First-principles data

Calculations on LiCrO3(11-20) in R3c with r²SCAN yield an electron work function of 5.91 eV.

Calculations on the (001) surface of Hf2Ti3C4 in C2/m with r²SCAN yield an electron work function of 3.31 eV.

With r²SCAN, we obtain for K2Ba3Nb2Re2O13(0 1 0) in Cmcm an electron work function of 0.86 eV.

Calculations on Mn2Pt2AlSi(1 0 -1) in P21/m with r²SCAN yield an electron work function of 4.53 eV.

With r²SCAN, we obtain for YCrRu(0 1 1) in Imma an electron work function of 2.71 eV.

With r2SCAN+rVV10, we obtain for K6Hg3PbSn2(0 0 1) in Cmcm an electron work function of 1.38 eV.

Calculations on the (010) surface of Hf3PtC2 in C2/m with r²SCAN yield an electron work function of 3.81 eV.

With r²SCAN, we obtain for the (110) surface of ZrFeCo4Al2 in I41/amd an electron work function of 4.40 eV.

Calculations on the (114) surface of Ta3W in Immm with r²SCAN yield an electron work function of 4.18 eV.

With r2SCAN+rVV10, we obtain for the (013) surface of InSn3Sb in Imma an electron work function of 4.54 eV.

With r²SCAN, we obtain for ScAuSi(1 0 0) in F-43m an electron work function of 3.86 eV.

Calculations on Mn11W3N14(1 0 1) in C2 with r²SCAN yield an electron work function of 4.07 eV.

Calculations on CrMnFeC(0 1 0) in Pna21 with r²SCAN yield an electron work function of 4.40 eV.

Calculations on the (201) surface of MoSi in P213 with r²SCAN yield an electron work function of 4.56 eV.

With r²SCAN, we obtain for Ca2NiSi3(1 1 1) in Fmmm (without spin polarization) an electron work function of 3.77 eV.

With r²SCAN, we obtain for thorium monocarbide(1 1 -1) in C2/m an electron work function of 1.63 eV.